Computed values

formula; space group; method; remark; result; lab value
Ca4PdSe3; R-3m; HSE; -; "computed minimum direct band gap 1.02 eV; computed band gap including spin-orbit coupling 0.85 eV"; -
HgGa2S3Br2; Amm2; HSE; -; computed minimum direct band gap 2.49 eV; -
BaCdThTe4; Ama2; HSE; -; "computed minimum direct band gap 2.16 eV; computed band gap including spin-orbit coupling 2.08 eV"; -
Bi4TeSe5; P2/m; HSE; -; computed minimum direct band gap 0.95 eV; -
CuHg2Be2GaTe6; P2221; HSE; -; computed minimum direct band gap 1.53 eV; -
TlVO3; Pbcm; HSE; -; "computed minimum direct band gap 4.44 eV; mass density 5.73 g/cm^3; energy relative to competing phases -6 meV atom⁻¹"; density = 6.09 g/cm³ (290 K)
LiLa2YTa2O8F4; P-1; HSE; -; computed minimum direct band gap 6.01 eV; -
CuPdO2; Pmna; r²SCAN; -; computed minimum direct band gap 1.09 eV; -
Sr3Ta2O8; C2/c; HSE; -; computed minimum direct band gap 5.62 eV; -
Ge2SiN4; R-3; HSE; -; computed minimum direct band gap 4.58 eV; -
SrAl4O7; C2/c; HSE; -; "computed minimum direct band gap 5.55 eV; mass density 3.25 g/cm^3; energy relative to competing phases 1 meV atom⁻¹"; "SrAl4O7 (C2/c): optical gap = 5.11 eV (powder, doped with 15% Dy3+, combustion synthesis, UV absorption); SrAl4O7 (β, orthorhombic, Cmme): density = 4.84 g/cm³ (single crystal, X-ray density, phase prepared at high pressure)"
DyMgB5O10; P21/c; HSE; 4f levels left out; computed minimum direct band gap 8.12 eV; -
ZnInAsTe; R3m; r²SCANh; -; "computed minimum direct band gap 1.08 eV; computed band gap including spin-orbit coupling 0.88 eV; mass density 5.59 g/cm^3; energy relative to competing phases 12 meV atom⁻¹"; -
Li4AgAlAs2Se; Cccm; HSE; -; "computed minimum direct band gap 2.18 eV; computed band gap including spin-orbit coupling 2.04 eV; mass density 3.92 g/cm^3; energy relative to competing phases 10 meV atom⁻¹"; -
K2SbOF5; C2/m; HSE; -; "computed minimum direct band gap 5.14 eV; computed band gap including spin-orbit coupling 5.15 eV"; -
LiCaAlN2; Pmc21; HSE; -; computed minimum direct band gap 3.69 eV; -